First-principles data

With GGA-PBE, we obtain for ordered Ta0.25Nb0.75N (Pmm2) (-3% uniaxial strain along [010]) (remark: doubtful: the gap is so narrow that the bands may be inverted) a me* of 0.47 m_0. Calculations on CdZn3S2Se2 (P3m1) with GGA-PBE yield a me* of 0.12 m_0. Calculations on ScGa2AlO6 (Cm) with r²SCAN yield a me* of 0.38 m_0. With GGA-PBEsol, we obtain for β-silicon nitride (-1% uniaxial strain along [0001]) (remark: doubtful) a me* of 0.50 m_0. Measurements on Si3N4 (amorphous) find an electron mass of 0.5 m_e (film, approximate value). Calculations on Hf2GeSiO8 (I-4) with GGA-PBEsol yield a me* of 1.11 m_0. Calculations on AlB3N4 (Pmm2) (at 6 GPa) with GFN1-xTB (tight binding) yield a me* of 1.88 m_0. Calculations on 4H-ZnS (P63mc) (+0.8% biaxial strain in the (10-10) plane) with GGA-PBEsol yield a me* of 0.17 m_0. Measurements on unstrained ZnS (hexagonal (C6v)) find an electron mass of 0.28 m_e (single crystal). With GLLB-SC, we obtain for cubic lead titanate (remark: doubtful) a me* of 0.87 m_0. Calculations on SnHfO3 (R-3) (+3% biaxial strain in the (0001) plane) with DFT-LDA (remark: doubtful: it relaxed to a cell whose proportions differ from the given one's by over 8%) yield a me* of 0.98 m_0. Calculations on Gd2SSe2 (P-6m2) with GGA-PBE (remark: doubtful: the gap is so narrow that the bands may be inverted) yield a me* of 6.45 m_0. Calculations on ScGa2AlN4 (Pm) (+1% uniaxial strain along [010]) with GGA-PBE yield a me* of 0.27 m_0. Calculations on ordered GaAs0.75P0.25 (Cm) (-1% biaxial strain in the (001) plane) with r2SCAN+D3(BJ) yield a me* of 0.16 m_0. As measured, GaAs0.75P0.25 (alloy, F-43m) has an electron mass of 0.15 m_e (5.7e+18 carriers per cm³, 300 K, n-type, reflectivity and Faraday rotation). Calculations on LiNiO6Cl (P312) (+2% biaxial strain in the (11-20) plane, other dimensions held) with GGA-PBE yield a me* of 2.74 m_0. With SCAN, we obtain for ordered GaP0.75As0.25 (Cm) (+3% uniaxial strain along [010], other dimensions held) a me* of 0.09 m_0. Calculations on NaAsNCl (R3m) with GGA-PBEsol yield a me* of 0.53 m_0. Calculations on ZnCdV2O7 (C2/m) (C2 order with 67% unlike pairs) with GGA-PBEsol yield a me* of 2.84 m_0.